Computed values

* H3TeCCl3 in P21/c, -1% [010] uniaxial strain: rev-vdW-DF2 strain-induced change in total energy 0.102 meV/atom, uniaxial stress (tension positive) -0.088 GPa
* MoW2TiS8 in P3m1, -1.5% [11-20] uniaxial strain: optB88-vdW strain-induced change in total energy 2.573 meV/atom, uniaxial stress (tension positive) -3.067 GPa
* NiPtPdFe in Pmmm, cell parameters taken from FeCoPtNi: PBE mean density of states in a window of roughly ±0.2 eV centred on E_F 0.886 states/eV per atom, Fermi velocity averaged over the Fermi surface 3.180 10⁵ m/s, spin polarization near the Fermi level -56.72 %, maximum spin magnetic moment on a single atom 3.006 μ_B
* germanium(II) selenide, 2D form, biaxially strained in plane by -2%: PW91 (remark: without LO-TO splitting) highest optical phonon frequency at Γ 221 cm-1
* Fe2K3F9 in P-62c: PBE+U a 5.957 angstrom, lattice constant c 14.58 angstrom
* TiMoN in I-4m2, -0.8% biaxial strain in the (001) plane: PBE mean density of states in a window of roughly ±0.2 eV centred on E_F 0.569 states/eV per atom, strain-induced change in total energy 2.324 meV/atom, average in-plane stress (tensile positive) -3.636 GPa
* AlGa2N3 in P63mc, -3% equibiaxial strain in (10-10): PBEsol lattice constant c 14.91 angstrom, D_calc 5.430 g/cm³, average nearest-neighbor distance 1.891 angstrom, shortest Al nearest-neighbour distance 1.865 angstrom, longest center-to-vertex distance in the Al coordination polyhedron 1.902 angstrom, strain perpendicular to the (10-10) plane 2.040 %
* Ti3ZrO8 in P-4m2, -1.5% [001] uniaxial strain: GFN1-xTB (tight binding) strain-induced change in total energy 0.485 meV/atom, uniaxial stress (tension positive) -0.970 GPa